Calculations on silicon-site potassium (K_Si) in zirconium disilicide (Cmcm) (lowest-energy inequivalent site, rich limits bounded by the elemental phases or spontaneous vacancy formation, competing compounds not considered) with PBEsol on r2SCAN geometries (remark: not checked against measurements) yield a solution energy of K under Zr-rich conditions, relative to bulk K of 3.22 eV and a solution energy of K under Si-rich conditions, relative to bulk K of 4.36 eV.

Calculations on carbon-site indium (In_C) in titanium monocarbide (Fm3̄m) (chemical-potential range limited by precipitation of the pure elements or by vacancies forming spontaneously, without other compounds as competing phases) with RPBE on r2SCAN geometries (remark: not checked against measurements) yield a solution energy of In under Ti-rich conditions, relative to bulk In of 5.58 eV and a solution energy of In under C-rich conditions, relative to bulk In of 6.08 eV.

With optB86b-vdW on r2SCAN geometries, we obtain for molybdenum-site palladium (Pd_Mo) in molybdenum monocarbide (P6̄m2) (remark: not checked against measurements) a solution energy of Pd relative to bulk Pd and bulk Mo of 3.17 eV.

With RPBE on r2SCAN geometries, we obtain for interstitial aluminum (Alᵢ) in dinickel silicide (Pnma) (remark: not checked against measurements; it pushes an atom of Si off its site) a dissolution energy of Al, referenced to bulk Al of 2.72 eV.

Calculations on niobium-site chromium (Cr_Nb) in niobium subnitride (P3̄1m) with RPBE on r2SCAN geometries (remark: not checked against measurements) yield a solution energy of Cr relative to bulk Cr and bulk Nb of 1.39 eV.

With HSE06 on r2SCAN geometries, we obtain for amorphous Ga₂O₃ with one added Mg atom (charge state +2, E_F at midgap, averaged over the lowest-energy site of each cell) (remark: not checked against measurements; a learned potential made the glass) a dissolution energy with respect to a free Mg atom of -6.78 eV.

Calculations on amorphous MgAl₂O₄ with one added Ru atom (charge 0 e, most stable site in each amorphous cell, cell-averaged) with r2SCAN+rVV10 on r2SCAN geometries (remark: not checked against measurements; a learned potential made the glass) yield a dissolution energy relative to bulk Ru of 4.31 eV and a dissolution energy with respect to a free Ru atom of -2.36 eV.

With optB86b-vdW on r2SCAN geometries, we obtain for aluminum-site titanium (Ti_Al) in purple gold (Fm3̄m) (chemical-potential range limited by precipitation of the pure elements or by vacancies forming spontaneously, without other compounds as competing phases) (remark: not checked against measurements) a solution energy of Ti under Au-rich conditions, relative to bulk Ti of -0.09 eV and a solution energy of Ti under Al-rich conditions, relative to bulk Ti of 0.58 eV.

Calculations on nickel-site osmium (Os_Ni) in nickel disilicide (Fm3̄m) (chemical-potential range limited by precipitation of the pure elements or by vacancies forming spontaneously, without other compounds as competing phases) with PBEsol on r2SCAN geometries (remark: not checked against measurements) yield a solution energy of Os under Ni-rich conditions, relative to bulk Os of 0.02 eV and a solution energy of Os under Si-rich conditions, relative to bulk Os of -1.34 eV.

With r2SCAN+rVV10 on rescaled r2SCAN geometries, we obtain for interstitial chlorine (Clᵢ) in hafnium monocarbide (Fm3̄m) (lowest-energy site, Cl referenced to HCl with H₂ as by-product) (remark: not checked against measurements) a solution energy E_sol excluding zero-point energy of 5.05 eV and a dissolution energy with r2SCAN zero-point correction of 5.06 eV.

With PBEsol on rescaled r2SCAN geometries, we obtain for F trapped at a vacancy of C in W2C (P-31m) (the lowest of the inequivalent C sites, F next to 6 W and 1 C, including the vacancy's formation, F taken from HF with release of H2, removed C referred to the pure element) (remark: not checked against measurements) a solution energy E_sol excluding zero-point energy of 3.41 eV and a dissolution energy with r2SCAN zero-point correction of 3.34 eV.

Calculations on titanium-site lithium (Li_Ti) in titanium monosilicide (Pnma) (chemical-potential range limited by precipitation of the pure elements or by vacancies forming spontaneously, without other compounds as competing phases) with RPBE on r2SCAN geometries (remark: not checked against measurements) yield a solution energy of Li under Ti-rich conditions, relative to bulk Li of 1.92 eV and a solution energy of Li under Si-rich conditions, relative to bulk Li of 0.44 eV.